First-principles data

Formula & Symmetry & System & Theory & Remark & Result \\
\hline
Fe4Co & R-3m & (10-11) surface, 8.3 Å film & PBE & doubtful & near-Fermi-level density of states (DOS, window half-width ≈ 0.2 eV) 2.103 states/eV per atom \\
NiAg (11-20) & P-6m2 & 8.2 Å thick layer & PBE & - & near-Fermi-level density of states (DOS, window half-width ≈ 0.2 eV) 1.121 states/eV per atom; maximum site-projected spin moment 0.500 Bohr magnetons \\
Pd2AgSn2 & P3m1 & - & PBE & - & near-Fermi-level density of states (DOS, window half-width ≈ 0.2 eV) 0.320 states/eV per atom \\
B2 LuAu & Pm-3m & - & r2SCAN & - & near-Fermi-level density of states (DOS, window half-width ≈ 0.2 eV) 0.470 states/eV per atom; mean Fermi speed 7.679 10⁵ m/s \\